DFT results

formula; symmetry; system; method; remark; avg. phonon-defect scattering rate (ΔIFC only, f = 0.5 THz) [ns⁻¹]; avg. phonon-defect scattering rate (ΔIFC only, f = 1 THz) [ns⁻¹]; avg. phonon-defect scattering rate (ΔIFC only, f = 1.5 THz) [ns⁻¹]; avg. phonon-defect scattering rate (ΔIFC only, f = 2 THz) [ns⁻¹]
indium gallium zinc oxide (ZnInGaO4); R3m; La_Zn defect, ordered model, charge +1, no free-carrier scattering, 1e20 defects/cm³; r2SCAN + T-matrix and Boltzmann transport; "this method missed its lab check on dopants that give free carriers; the defect's scattering is probably a little low; the real, disordered material conducts heat much less well"; 0.42; 9.2; 110; 170